DFT results

## tetragonal ScGeSe (P4/nmm), Va_Se^× center
r²SCAN results
vacancy-induced change in total magnetic moment: 0.00 Bohr magnetons

## monoclinic InHg6Cu16Ge8SbS32 (Cm), spin-paired calculation
r2SCANh results
ΔEf: -0.39 eV/atom

## C14 ZrAl2 (P63/mmc), (11-23) surface
r²SCAN results
surface energy per unit area: 1.89 J/m2

## triclinic Zr7CeSr8O24 (P-1), (02-3) slab
r²SCAN results
surface energy per unit area: 1.23 J/m2

## monoclinic Ga2Cu2Te3S (C2), (101) slab
r2SCAN+rVV10 results
surface energy per unit area: 0.53 J/m2

## tetragonal ZnCdCu4Pb2S8 (P-42m)
r²SCAN results
crystal density: 5.36 g/cm³
energy above the convex hull of competing phases: 90 meV per atom
cohesive energy per atom: 3.41 eV/atom
DOS at the Fermi level: 0.23 per eV per atom

## monoclinic CuAgGeSe3 (Cc), (001) slab
r²SCAN results
surface energy per unit area: 0.36 J/m2

## hexagonal scandium oxysulfide (Sc2O2S) (P63/mmc)
G0W0@r2SCAN results
theoretical minimum direct band gap (G0W0+SOC): 4.34 eV
theoretical ΔEg (direct minus fundamental, SOC-corrected G0W0): 0.46 eV

## Cd2Zn2TeSe3 (C2), (11-1) surface
r²SCAN results
surface energy per unit area: 0.35 J/m2

## cubic yttrium hexaboride (YB6) (Pm-3m)
r2SCAN+rVV10 results
ΔEf: -0.47 eV/atom

## cubic ordered In1.5Ga0.5O3 (Ia-3), Cu_i center
the study of a defect (r2SCAN, against HSE06's band edges) results
defect formation energy (DFE) with EF at the center of the band gap, under defect-favoring growth conditions: 1.13 eV
ΔEf of the interstitial (EF at mid-gap, μ of the pure element): 1.13 eV

## tetragonal Cd2GeSiP4 (I-4)
derived from a search for surface states (r2SCAN) results
remark: may differ on a face or cut of like energy
semi-local surface gap normalised to the bulk value, Eg,surf/Eg,bulk: 67 %

## tetragonal ZnLa5Te4 (I4/m)
r2SCAN+rVV10 results
net magnetic moment μ: 0.00 μB per atom

## monoclinic AlGa7Mg16P8N32 (Cm)
r2SCANh results
theoretical band gap including spin-orbit coupling: 4.04 eV
crystal density: 3.82 g/cm³
energy above the convex hull of competing phases: 36 meV per atom

## orthorhombic FeDy2SbO7 (Imma)
r2SCAN+U results
shear modulus G: 105 GPa
Young's modulus (Y): 266 GPa

## orthorhombic In2Ca5Sb6 (Pbam)
r²SCAN results
theoretical bandgap: 0.42 eV
experimental value: band gap = 0.64 eV (orthorhombic)

## triclinic Tl2SiS3 (P-1)
r2SCAN+rVV10 results
incompressibility: 22 GPa

## rhombohedral InBiSe3 (R3m), (0001) slab
r2SCAN+rVV10 results
remark: from the mean of two unlike faces
electron affinity Eea calculated with a semilocal XC functional: 4.77 eV
depth of the valence band maximum below the vacuum level in semilocal DFT: 5.63 eV

## BiRu2O7 (I212121)
r²SCAN results
ΔEf: -0.98 eV/atom

## tetragonal Mn5MgO8 (I-4m2)
r2SCAN+U results
theoretical direct band gap: 1.47 eV

## hexagonal Ti6BAs2 (P-62m)
r²SCAN results
ΔEf: -0.88 eV/atom

## tetragonal Hf5N4 (I4/m), (001) slab
the study of adsorption in BEEF-vdW (on RPBE's structures) results
Bayesian error estimate σ for the adsorption energy of hydrogen (BEEF-vdW): 0.10 eV

## tetragonal AlFe7 (I4/mmm)
r2SCAN+rVV10 results
maximum magnetic moment on an individual atom: 2.68 Bohr magnetons
saturation magnetic polarisation Js: 2.17 T
Fermi-level spin polarization magnitude: 26 %
energy change from FM to the most stable non-FM ordering: 89 meV per magnetic atom

## triclinic WInO4 (P-1)
r2SCAN+rVV10 results
net magnetic moment μ: 0.00 μB per atom